We ran N12-SX on the (10-10) surface of TiMoC2 (R-3m) (4.4 Å film) and found that its density of states within about 0.2 eV of the Fermi energy is 0.241 states/eV per atom.
We ran HSE03 on the (112̄0) facet of Cr₂C (dichromium carbide) (R3̄m) (4.1 Å film) and found that its density of states within about 0.2 eV of the Fermi energy is 0.744 states/eV per atom.
We ran DFT (LDA) on a two-dimensional (2D) nanosheet of tantalum tin selenide (TaSn₂Se₆) (C2/m) (2 layers) and found that its density of states within about 0.2 eV of the Fermi energy is 0.214 states/eV per atom.
We ran DFT-HSE06 on a thin film exposing the (100) face of strontium iridium nickel antimonide (SrIrNiSb₂) (about 11 Å thick (on the ordered crystal's own axes), with Ru for the outermost Ir) and found that its density of states within about 0.2 eV of the Fermi energy is 0.508 states/eV per atom.
When the (110) facet of Ag₄Zn₂Ga₅ intermetallic (C2/m) (8.7 Å film) is calculated with MS-PBEl, the density of states within about 0.2 eV of the Fermi energy is 0.284 states/eV per atom.
When the (10-10) surface of Ti2Ru3Ga (P-3m1) (3.7 Å film) is calculated with r²SCAN+SOC (remark: doubtful), the density of states within about 0.2 eV of the Fermi energy is 1.045 states/eV per atom.
We ran DFT-HSE06 on the (110) facet of Ti₃Ir₂Pd intermetallic (P4/mmm) (8.1 Å film) and found that its density of states within about 0.2 eV of the Fermi energy is 0.526 states/eV per atom.
When Ni₃Ti₃GeSi₂ (P6̄2m) is calculated with DFT (LDA), the density of states within about 0.2 eV of the Fermi energy is 0.649 states/eV per atom.
We ran HSE12 on the (101) facet of tantalum niobium silicide (TaNb₂Si₂) (P4/mbm) (12.3 Å film) and found that its density of states within about 0.2 eV of the Fermi energy is 0.395 states/eV per atom.
We ran mBEEF on a thin film exposing the (010) face of Y₆C₂NTe₃ (about 11 Å thick ({11-20} on the underlying hexagonal axes), with Se for the outermost Te) and found that its density of states within about 0.2 eV of the Fermi energy is 0.453 states/eV per atom.
We ran DFT-HSE06 on TaB₂ (tantalum diboride) (I4₁/amd) and found that its density of states within about 0.2 eV of the Fermi energy is 0.273 states/eV per atom.
When the (100) facet of BaIr₄In₆ intermetallic (I4̄2m) (10.5 Å film) is calculated with DFT-PBEsol, the density of states within about 0.2 eV of the Fermi energy is 0.699 states/eV per atom.